Computed values

Formula, System, Method, Remark, Result
clean copper (110) surface, "reaction Ru(tmm)(CO)3 → Ru(CO)3* + tmm* (Ru(tmm)(CO)3 = tricarbonyl(trimethylenemethane)ruthenium), 1.08 nm² cell", RPBE//r2SCAN+rVV10, not checked against measurements, "E(adsorbed products) − E(separated reactants), with the surface annealed -0.22 eV"
amorphous HfO2 with 6.7 OH per nm², "reaction Ge2H6 → Ge2H5* + H* (with the H going to the surface's O), 1.19 nm² cell", HSE06-D3(BJ)//r2SCAN+rVV10, not checked against measurements; one patch of a glass that a learned potential made; other bonds change too, "E(adsorbed products) − E(separated reactants), with the surface annealed -0.56 eV"
hydroxylated α-cristobalite SiO2(101) (4.9 single silanols/nm²), "reaction Ru(tmm)(CO)3 → Ru(tmm)(CO)2* + CO (Ru(tmm)(CO)3 = tricarbonyl(trimethylenemethane)ruthenium), 1.63 nm² cell", rev-vdW-DF2//r2SCAN+rVV10, not checked against measurements, "ΔE, separated reactants → adsorbed products 0.97 eV; reaction energy including product desorption, relative to the separated reactants 1.00 eV; energy cost of desorbing the volatile by-product 0.03 eV"
bare TiN(100) surface, "reaction Ru(EtCp)2 → C14H17Ru* + H* (by C-H scission, on the surface's metal atoms; Ru(EtCp)2 = bis(ethylcyclopentadienyl)ruthenium) at a full inhibitor layer of diethyl sulfide (bound by Et2S → C2H5S* + C2H5*; 2.2 per nm²), less one molecule per cell,, 1.78 nm² cell", optB88-vdW//r2SCAN+rVV10, "not checked against measurements; other bonds change too; the inhibitors move aside, over an unknown barrier", "ΔE, separated reactants → adsorbed products -0.07 eV"